DFT results

| crystal | space group | case | theory | remark | result |
|---|---|---|---|---|---|
| Ca2Ag3Au | R-3m, rhombohedral | - | r²SCAN | - | lowest optical phonon at the zone centre (negative if imaginary) 53.86 cm⁻¹ |
| CaLa2Co2 | P2/m | - | HSEsol | doubtful: this method may have relaxed the cell to another structure than the given one | density of states within about 0.4 eV of the Fermi level 0.558 states/eV per atom |
| NbGe2 | Fddd, orthorhombic | - | PET-OMAD-S (machine-learned potential) | - | lowest optical phonon at the zone centre (negative if imaginary) 111.3 cm⁻¹ |
| K2HgSnTe4 | I-42m, tetragonal | at the lattice parameters of Rb2HgSnTe4 | PBEsol | - | lowest optical phonon at the zone centre (negative if imaginary) 29.12 cm⁻¹ |
| Y4RuAg3 | P4/mmm, tetragonal | - | WC | - | density of states within about 0.2 eV of the Fermi level 0.757 states/eV per atom |
| BaCuAs | P-6m2, hexagonal | - | r²SCAN | - | volume 25.0 Å³ per atom |
| Hf2CoN | Cmcm, orthorhombic | ε_[010] = -2.4%, uniaxial | r²SCAN | - | lattice constant a 3.150 Å; lattice constant b 15.41 Å; lattice constant c 4.502 Å; density 13.07 g/cm³; mean distance to the nearest neighbour 2.295 Å; shortest distance from Co to its first shell of neighbours 2.454 Å |
| LaIBr2 | Cmc2_1, orthorhombic | - | CHGNet 0.3.0+D3(BJ) (machine-learned potential) | doubtful: it relaxed to a cell whose proportions differ from the given one's by over 8% | volume 32.4 Å³ per atom |